First-principles data

trigonal W₂MnS₄Se₂ in P3m1, #156 by r²SCAN (remark: not the ground state) → average DOS within approximately ±0.2 eV of the Fermi level 0.153 states/eV per atom, DOS spin polarization near EF 81.41 %, largest local magnetic moment (spin contribution) 3.322 Bohr magnetons